DFT results

At the r2SCAN+rVV10 level, trigonal Bi$_{4}$Sn$_{3}$Th$_{8}$Sr$_{4}$Sb$_{5}$ in P3m1, no. 156 shows a magnetic moment per atom of 0.00 μ_B/atom. At the DFT-HSE06 level, orthorhombic Mg$_{3}$RuS$_{4}$O$_{16}$ in Cmcm, no. 63 shows a magnetic moment per atom of 0.00 μ_B/atom. At the DFT-r2SCAN level, tetragonal Nb$_{2}$RaO$_{3}$ in I4/mmm, no. 139 shows a magnetic moment per atom of 0.00 μ_B/atom. At the DFT-r2SCAN level, HfMnB4 in Cmmm shows a magnetic moment per atom of 0.00 μ_B/atom. According to r2SCAN+rVV10, GaC2H6TeBr in P1 has a magnetic moment per atom of 0.00 μ_B/atom. According to DFT-r2SCAN, triclinic Ti$_{15}$Zr$_{8}$GeO$_{47}$ in P1, no. 1 has a magnetic moment per atom of 0.00 μ_B/atom. At the DFT-HSE06 level, tetragonal SnMgRb$_{2}$O$_{4}$ in I$\bar{4}$, no. 82 shows a magnetic moment per atom of 0.00 μ_B/atom. At the DFT-r2SCAN level, trigonal ZnMg$_{2}$ in P$\bar{3}$, no. 147 shows a magnetic moment per atom of 0.00 μ_B/atom. According to DFT-r2SCAN, monoclinic Ti$_{4}$Ga$_{2}$O$_{9}$ in C2/c, no. 15 (remark: the magnetic order is undecided) has a magnetic moment per atom of 0.00 μ_B/atom. At the DFT-r2SCAN level, hexagonal Ni$_{12}$Sc$_{2}$Ge$_{7}$ in P$\bar{6}$, no. 174 shows a magnetic moment per atom of 0.00 μ_B/atom. At the DFT-HSE06 level, monoclinic ordered Ga$_{0.75}$Al$_{1.25}$O$_{3}$ in C2/c, no. 15 shows a magnetic moment per atom of 0.00 μ_B/atom. At the r2SCAN+rVV10 level, LaTa3W2MoS12 in P-1 shows a magnetic moment per atom of 0.00 μ_B/atom. At the DFT-r2SCAN level, tetragonal ordered Mn$_{3}$Ge$_{0.5}$Si$_{0.5}$ in P4/mmm, no. 123 shows a magnetic moment per atom of 0.28 μ_B/atom. According to DFT-r2SCAN, trigonal Sn$_{6}$Ag$_{9}$Pt$_{2}$Li$_{7}$ in P3m1, no. 156 has a magnetic moment per atom of 0.00 μ_B/atom. At the DFT-r2SCAN level, hexagonal NiCaO$_{3}$ in P6$_{3}$22, no. 182 shows a magnetic moment per atom of 0.00 μ_B/atom. At the r2SCAN+rVV10 level, LaAgTe2 in P-421m shows a magnetic moment per atom of 0.00 μ_B/atom. At the r2SCAN+rVV10 level, bismuth iron garnet (Fe$_{5}$Bi$_{3}$O$_{12}$) shows a magnetic moment per atom of 0.25 μ_B/atom. According to r2SCAN+rVV10, tetragonal RhSr$_{2}$BaBO$_{2}$N in P4/nmm, no. 129 has a magnetic moment per atom of 0.00 μ_B/atom. According to DFT-r2SCAN, cubic AuPd$_{3}$N in Pm$\bar{3}$m, no. 221 has a magnetic moment per atom of 0.00 μ_B/atom. According to HSE06+D3, tetragonal InLiTe$_{2}$ in I$\bar{4}$2d, no. 122 has a magnetic moment per atom of 0.00 μ_B/atom. According to DFT-r2SCAN, triclinic Bi$_{7}$O$_{20}$S$_{3}$ in P1, no. 1 has a magnetic moment per atom of 0.00 μ_B/atom. At the r2SCAN+rVV10 level, tetragonal Ho$_{3}$PON$_{4}$ in I4/mcm, no. 140 (remark: 4f moments left out) shows a magnetic moment per atom of 0.00 μ_B/atom. At the r2SCAN+rVV10 level, orthorhombic InTh$_{2}$Te in Cmcm, no. 63 shows a magnetic moment per atom of 0.00 μ_B/atom. According to r2SCAN+rVV10, GeSe in Pnma has a magnetic moment per atom of 0.00 μ_B/atom. At the r2SCAN+rVV10 level, cubic RhLi$_{2}$As in F$\bar{4}$3m, no. 216 shows a magnetic moment per atom of 0.00 μ_B/atom. According to r2SCAN+rVV10, monoclinic ordered In$_{0.75}$Ga$_{0.25}$N in Cm, no. 8 has a magnetic moment per atom of 0.00 μ_B/atom. According to r2SCAN+rVV10, rhombohedral Zn$_{5}$Sr$_{4}$Na$_{2}$Si$_{5}$ in R3m, no. 160 has a magnetic moment per atom of 0.00 μ_B/atom. According to DFT-PBEsol, orthorhombic RuNb$_{11}$Si$_{24}$ in C222, no. 21 has a magnetic moment per atom of 0.00 μ_B/atom. According to DFT-r2SCAN, trigonal Bi$_{14}$Au$_{14}$Ba$_{13}$ in P$\bar{3}$, no. 147 has a magnetic moment per atom of 0.00 μ_B/atom. According to DFT (LDA), trigonal Au$_{4}$Li$_{5}$ in P$\bar{3}$m1, no. 164 has a magnetic moment per atom of 0.00 μ_B/atom. At the HSEsol level, monoclinic Sn$_{2}$Cu$_{3}$NaO$_{6}$ in C2/m, no. 12 shows a magnetic moment per atom of 0.00 μ_B/atom. At the DFT-r2SCAN level, orthorhombic TaRuO$_{4}$ in Cmmm, no. 65 (remark: the magnetic order is undecided) shows a magnetic moment per atom of 0.17 μ_B/atom.